r2SCAN+D3(BJ) predicts that ReSn2TaS8 (space group #10) has a mean bond length between the Sn site and its 6 nearest neighbours of 2.584 angstrom. LDA gives SnHf3Se8 (space group #12) a mean bond length between the Sn site and its 6 nearest neighbours of 2.703 angstrom. PBEsol predicts that RuSnSr2O6 (space group #12) has a mean bond length between the Sn site and its 6 nearest neighbours of 2.062 angstrom. PBE gives SnHfSr2O6 (space group #12) a mean bond length between the Sn site and its 6 nearest neighbours of 2.087 angstrom. PBE predicts that Sn3HfO8 (space group #12) has a mean bond length between the Sn site and its 6 nearest neighbours of 2.090 angstrom. r2SCAN predicts that Sn2PbBaO6 (space group #8) has a mean bond length between the Sn site and its 6 nearest neighbours of 2.062 angstrom. r2SCAN gives Sn4S2SeTe (space group #12) a mean bond length between the Sn site and its 6 nearest neighbours of 3.005 angstrom. PBEsol predicts that HfSn2TiO8 (space group C2/m) has a mean bond length between the Sn site and its 6 nearest neighbours of 2.069 angstrom. PBEsol predicts that SnSSe (space group #8) has a mean bond length between the Sn site and its 6 nearest neighbours of 2.645 angstrom. PBEsol gives Sn3GeO8 (space group #8) a mean bond length between the Sn site and its 6 nearest neighbours of 2.059 angstrom. PBEsol predicts that NaLiLa2Sn4O12 (space group Pm) has a mean bond length between the Sn site and its 6 nearest neighbours of 2.075 angstrom. rev-vdW-DF2 gives TiSnSe3Te (space group #11) a mean bond length between the Sn site and its 6 nearest neighbours of 2.819 angstrom. PBEsol gives Zn2Sn5O7 (space group #12) a mean bond length between the Sn site and its 6 nearest neighbours of 2.511 angstrom. PBE predicts that Sn6SSe5 (space group #10) has a mean bond length between the Sn site and its 6 nearest neighbours of 3.014 angstrom. r2SCAN predicts that Hf2SnGeO8 (space group P2) has a mean bond length between the Sn site and its 6 nearest neighbours of 2.065 angstrom. PBEsol gives Sr2SnTiO6 (space group Pmm2) (remark: doubtful) a mean bond length between the Sn site and its 6 nearest neighbours of 2.014 angstrom. PBE+D3(BJ) gives PtSnS2Se2 (space group #6) a mean bond length between the Sn site and its 6 nearest neighbours of 2.644 angstrom. PBE predicts that Sn4SSeTe2 (space group C2/m) has a mean bond length between the Sn site and its 6 nearest neighbours of 3.090 angstrom. rVV10 predicts that Sn4SSe4Te3 (space group #6) has a mean bond length between the Sn site and its 6 nearest neighbours of 3.066 angstrom. PBE gives HfSn2GeO8 (space group P2/m) a mean bond length between the Sn site and its 6 nearest neighbours of 2.086 angstrom. rev-vdW-DF2 predicts that Sn2Ge2S3Se3 (space group C2/m) has a mean bond length between the Sn site and its 6 nearest neighbours of 2.740 angstrom. PBE+D3(BJ) predicts that Sn4Se5Te3 (space group #8) has a mean bond length between the Sn site and its 6 nearest neighbours of 2.989 angstrom. PBE+D3(BJ) predicts that SnWS3Se (space group #6) has a mean bond length between the Sn site and its 6 nearest neighbours of 2.720 angstrom. PBEsol predicts that Sn4SSe2Te (space group #12) has a mean bond length between the Sn site and its 6 nearest neighbours of 2.990 angstrom. r2SCAN predicts that Ge3SnO8 (space group #12) has a mean bond length between the Sn site and its 6 nearest neighbours of 2.034 angstrom.